Simulation summary

amorphous In-Ga-Zn-O (In:Ga:Zn = 2:2:1), Ga atom (bonded to 4 O; 2.65 Å from the defect) at interstitial H (charge -1; as a hydroxyl; nearest metals Zn at 2.2 Å, In at 2.5 Å, In at 2.6 Å, Ga at 2.7 Å and Zn at 2.7 Å); DFT-r2SCAN (remark: such values missed their lab check; a learned potential made the glass; metals trap two of the electrons, and in HSE06 such forms are almost never as stable as charge +1; includes a lasting rearrangement of the glass); quadrupole coupling C_Q of ⁷¹Ga: 14.4 MHz; field-gradient asymmetry η: 0.49
amorphous In-Ga-Zn-O (In:Ga:Zn = 4:2:3), O atom (bonded to 1 In, 1 Ga and 1 Zn; 3.12 Å from the defect) at an O vacancy holding one H (charge +1; as H on metal; the missing O was bonded to 3 In and 1 Zn; nearest metals In at 2.1 Å, In at 2.3 Å, Zn at 2.3 Å, In at 2.4 Å and Zn at 3.2 Å); HSE06 on r²SCAN geometries (remark: such values missed their lab check; a learned potential made the glass); quadrupole coupling C_Q of ¹⁷O: 5.66 MHz
unmodified α-Al2O3(0001) surface, ligand transfer O* + CF4 → O-CF3* + F*, which hands F to a top Al atom (originally bonded to 3 O), A = 1.37 nm² per surface cell; transition-state theory on r²SCAN+rVV10 (remark: not checked against measurements); log10 of the rate of crossing the barrier in s⁻¹ (from the gas at 1 Torr, per free site, 150 °C): -13.3; log10 of the rate of crossing the barrier in s⁻¹ (from the gas at 1 Torr, per free site, 250 °C): -10.4; log10 of the rate of crossing the barrier in s⁻¹ (from the gas at 1 Torr, per free site, 350 °C): -8.3; log10 of the rate constant of crossing the barrier in s⁻¹ (from the adsorbed state, 150 °C): -7.7; log10 of the rate constant of crossing the barrier in s⁻¹ (from the adsorbed state, 250 °C): -3.9; log10 of the rate constant of crossing the barrier in s⁻¹ (from the adsorbed state, 350 °C): -1.2
nitrogen substituting for oxygen in amorphous gallium zinc oxide with Ga:Zn = 2:1, on a host O site, original nearest neighbours Ga (1.84 Å), Ga (1.88 Å) and Zn (1.96 Å); DFT-r2SCAN (remark: a learned potential made the glass; not checked against measurements, and a related check on crystals missed; the RPA puts such levels lower in energy; one site in one model); transition level below conduction band (+1/-1): 1.40 eV
gaseous CF2SO2OH; ωB97M-V//ωB97X-D3(BJ) (remark: not checked against measurements); adiabatic ionization energy: 8.91 eV
wurtzite GaN [P63mc], interstitial F next to interstitial H, charge 0, Cs symmetry, local vibrational mode: the 2nd highest of 8, a bend or wag of H across its bond to N; DFT-r2SCAN; harmonic wavenumber: 1030 cm-1; harmonic wavenumber (¹⁵N in place of ¹⁴N at an N 1.01 Å from the defect's H): 1029 cm-1
gas-phase EI fragmentation LuF2 + e⁻ → [LuF]⁺ + F + 2e⁻; CCSD(T)//ωB97X-D3(BJ) (remark: not checked against measurements); thermochemical threshold energy at 0 K: 12.84 eV
third transition state for Si–O bond cleavage in Si(OSiH3)(OH)2-OSiH3 (SiO2 cluster model) by NH3 in water, 3 further explicit waters, etchant at 1 mol/L, associative path; at this point: 3 H transfers; B3LYP-D4/C-PCM; Si-O distance (bond to the leaving group): 1.811 Å; magnitude of the imaginary frequency: 591 cm-1